Calculated properties

intermetallic PdCuAu in Cmcm by r2SCAN → gold electric field gradient (V_zz) -2.68 ×10²¹ V/m², EFG asymmetry (Au) 0.32, magnitude of e²qQ/h at the Au site 35.5 MHz, maximum gold nuclear quadrupole resonance (NQR) frequency 18.0 MHz
InRhSbO6 in P-31c by r2SCAN → spin-wave stiffness constant D 281 meV Å², micromagnetic exchange stiffness 1.1 pJ/m
V12AuSi3 (vanadium gold silicide) in Pmmm by r2SCAN → gold electric field gradient (V_zz) -5.99 ×10²¹ V/m², EFG asymmetry (Au) 0.70, magnitude of e²qQ/h at the Au site 79.3 MHz, maximum gold nuclear quadrupole resonance (NQR) frequency 42.7 MHz
SiO2 on Si(001), model with a dimer by r²SCAN with HSE06 band edges (remark: the glass was annealed by switching bonds; this method missed its lab check) → barrier height for holes going from Si to SiO2 3.46 eV, internal photoemission threshold 3.72 eV
Hg2CdTe2S in Cmc21 by r²SCAN+rVV10 → rms displacement u_rms of Hg along [100] at T = 298 K 0.188 Å, root-mean-square displacement of mercury atoms along b at 298 K 0.206 Å, root-mean-square displacement of mercury along the c axis at 298 K 0.207 Å, rms displacement u_rms of Cd along [100] at T = 298 K 0.171 Å, root-mean-square displacement of cadmium atoms along b at 298 K 0.154 Å, root-mean-square displacement of cadmium along the c axis at 298 K 0.148 Å
amorphous Sb21As10Se69 by r²SCAN with HSE06's shift → computed Tauc bandgap E_g 1.425 eV, RI at 1550 nm 2.937
Te0.77As0.23 glass by r²SCAN with HSE06's shift → computed Tauc bandgap E_g 0.756 eV, RI at 1550 nm 4.241
Zr2IrAl3 in R-3m by r2SCAN → magnitude of e²qQ/h at the Ir site 272 MHz, maximum iridium nuclear quadrupole resonance (NQR) frequency 136 MHz
Na2PaGeSe4 in P2/m by r²SCAN+rVV10 → closest Pa–Se contact distance 2.82 Å, closest Ge–Se contact distance 2.84 Å, closest Na–Se contact distance 3.00 Å
MgCoBO4 in Pnma, O vacancy, Wyck. 4c, x/a = 0.05, y/b = 0.25, z/c = 0.74 by HSE06 (remark: further charges may be stable) → E(+2/+1) - E_VBM 1.16 eV, E_CBM - E(+2/+1) 3.25 eV
CaBi2Se4 (calcium bismuth selenide) in R-3m, p-type transport by HSE06+SOC → 300 K Seebeck coefficient when doped to 1e+21 carriers per cubic centimeter 18 μV/K
Lu2ZrO5 (lutetium zirconium oxide) in Cmcm, Hf-for-Lu substitution, growth conditions giving the lowest defect formation energy by r²SCAN with HSE06 band edges → formation energy with the Fermi level at midgap -1.28 eV
In2AlSb3 in I-4m2, interstitial Sb by HSE06 (remark: further charges may be stable) → E(+3/+1) - E_VBM 0.00 eV, E_CBM - E(+3/+1) 0.93 eV, E(+1/0) - E_VBM 0.29 eV, E_CBM - E(+1/0) 0.65 eV, E(0/-1) - E_VBM 0.77 eV, E_CBM - E(0/-1) 0.17 eV
Ir2HfGa in P4/mmm, 193Ir Mössbauer spectrum by r2SCAN → quadrupole splitting (QS) at the Ir site 2.97 mm/s, iridium electric field gradient (V_zz) 17.3 ×10²¹ V/m², EFG asymmetry (Ir) 0.84
CaCu3Sn4O12 (calcium copper tin oxide) in Im-3, at 600 kelvin by r2SCAN → frequency ω at which the normalized cumulative κ_L of 100 nm grains reaches 50% 67 cm-1, frequency ω at which the normalized cumulative κ_L of 100 nm grains reaches 90% 470 cm-1
KMnH2Cl8 in P-1 by HSE06 → computed minimum vertical gap between the valence and conduction bands 1.34 eV
intermetallic Hf2FePd9 in P4/mmm by r²SCAN+SOC → Fe orbital magnetic moment (spin quantization axis along b) 0.071 Bohr magnetons
AuInGeSe3 in Cmcm, 197Au Mössbauer spectrum by r2SCAN → quadrupole splitting (QS) at the Au site -3.94 mm/s, gold electric field gradient (V_zz) -37.0 ×10²¹ V/m², EFG asymmetry (Au) 0.14
CdZnTe2(001)–Ta interface by r2SCAN → interfacial energy 0.88 J m-2
intermetallic LaAu4 in I4/mmm by r2SCAN → gold electric field gradient (V_zz) -14.8 ×10²¹ V/m², EFG asymmetry (Au) 0.94
BaAuSnTe3 (barium gold tin telluride) in P21/m by r²SCAN+rVV10 → gold electric field gradient (V_zz) -20.8 ×10²¹ V/m², EFG asymmetry (Au) 0.88
intermetallic Y2Rh3Ir in R-3m by r2SCAN → iridium electric field gradient (V_zz) -16.9 ×10²¹ V/m², EFG asymmetry (Ir) 0.00
Mn2IrS4 (manganese iridium sulfide) in P4122, 193Ir Mössbauer spectrum by r2SCAN → quadrupole splitting (QS) at the Ir site -0.97 mm/s, iridium electric field gradient (V_zz) -6.11 ×10²¹ V/m², EFG asymmetry (Ir) 0.39
film of tetragonal AlInAs2(001) [zincblende (100)] on cubic PbS(100) by r²SCAN+rVV10 with HSE06 band edges (remark: this method missed its lab check) → barrier height for holes going from AlInAs2 to PbS -0.12 eV, barrier height for electrons going from PbS to AlInAs2 0.98 eV
La3NiSi2 (lanthanum nickel silicide) in Pnma by r2SCAN → density of states at the Fermi energy 0.30 per eV per atom, bare Sommerfeld coefficient 4.26 mJ/(mol K²)
La2Cu3Au in Fmmm by r2SCAN → gold electric field gradient (V_zz) 30.5 ×10²¹ V/m², EFG asymmetry (Au) 0.03, magnitude of e²qQ/h at the Au site 404 MHz, maximum gold nuclear quadrupole resonance (NQR) frequency 202 MHz
Rb2BiMg3F12 in R-3m by r²SCAN shifted to the HSE06 gap → computed E_onset − E_g 0.03 eV, maximum theoretical PV efficiency for a 0.5-micrometer-thick absorber (direct absorption only) 10.4 %
monoclinic HfO2 in P21/c, Gd on Hf's site, in the growth that favours it most by r²SCAN with HSE06 band edges → energy of formation for net charge +1 with the electron chemical potential at the VBM 1.55 eV, energy of formation for net charge 0 with the electron chemical potential at the VBM 2.14 eV, energy of formation for net charge -1 with the electron chemical potential at the VBM 2.87 eV
intermetallic HfRhPt in P63/mmc by r2SCAN → platinum electric field gradient (V_zz) -14.3 ×10²¹ V/m², EFG asymmetry (Pt) 0.00
Na2CeYF8 (sodium cerium yttrium fluoride) in I-4m2 by HSE06 → computed E_gap 4.73 eV
NbVO4 in P21/c by r²SCAN+SOC → orbital moment per V atom for M ∥ [0.49 0 1] -0.032 Bohr magnetons
Cu3Zn(OH)6Cl2 in R-3m, at 300 K by r2SCAN → median relaxation time τ of the heat carriers 11 ps